Simulation summary

With a mean-field microkinetic model on optB88-vdW//rev-vdW-DF2 (worse than guessing on published processes), we obtain for thermal ALD of Mo on Mo(110) from Mo(CH2CHCH2)Cp(CO)2, then H2O (doses: 10 Pa for 2 s then 100 Pa for 10 s, with 5 s purges) (remark: this model missed its lab check; the precursor already loosens a ligand as it lands; the model has no sink for the precursor's carbon, so any that stays limits growth; saturation is unsure, as dense layers rebuild the surface; self-limited growth, with solid Mo2C favoured) a net number of Mo atoms deposited per unit area per cycle at 400 °C of 0.78 atoms/nm². Calculations on thermal ALD of Mo5Si3 on Si-terminated Mo5Si3(110) from Mo(CO)6, then SiHCl3, then H2 (doses: 10 Pa for 2 s then 100 Pa for 10 s then 100 Pa for 10 s, with 5 s purges) with a mean-field microkinetic model on optB88-vdW//rev-vdW-DF2 (worse than guessing on published processes) (remark: this model missed its lab check; growth from the precursor alone may be false; the model has no sink for the precursor's carbon, so any that stays limits growth; some by-products' volatility is assumed; no growth of Mo5Si3, with solid MoC favoured; that may be false, as this functional puts deposition too far uphill) yield a net number of Mo atoms deposited per unit area per cycle at 200 °C of 0.013 atoms/nm² and a net number of Si atoms deposited per unit area per cycle at 200 °C of 0.00 atoms/nm². With a mean-field microkinetic model on RPBE//rev-vdW-DF2 (worse than guessing on published processes), we obtain for a three-step thermal ALD process for MoSi<sub>2</sub> with a MoI<sub>4</sub> dose, a Si<sub>2</sub>Cl<sub>6</sub> dose and a H<sub>2</sub> dose, in that order, on Mo/Si-terminated tetragonal MoSi<sub>2</sub>(110) (doses: 10 Pa for 2 s then 100 Pa for 10 s then 100 Pa for 10 s, with 5 s purges) (remark: this model missed its lab check; growth from the precursor alone may be false; some by-products' volatility is assumed; no growth of MoSi2; that may be false, as this functional puts deposition too far uphill) a net number of Mo atoms deposited per unit area per cycle at 100 °C of 0.00 atoms/nm² and a net number of Si atoms deposited per unit area per cycle at 100 °C of 0.00 atoms/nm².